DFT results

When W2Re2S7Te (Pm) is calculated with r2SCAN+D3(BJ), the lattice parameter a is 5.511 Å, the unit-cell parameter b is 3.201 Å, the cell parameter along the c axis is 12.68 Å, the D$_{calc}$ is 8.109 g/cm^3, the average nearest-neighbor distance ⟨d$_{NN}$⟩ is 2.415 Å and the lattice parameter β (conventional cell) is 90.20 deg.
When Ta$_6$CrOsRu$_4$ (Immm) (at 3 GPa) is calculated with DFT-r2SCAN, the lattice parameter a is 4.375 Å, the unit-cell parameter b is 6.393 Å, the cell parameter along the c axis is 13.19 Å, the D$_{calc}$ is 15.59 g/cm^3, the average nearest-neighbor distance ⟨d$_{NN}$⟩ is 2.680 Å and the shortest bond length from Ru to its first coordination sphere is 2.688 Å.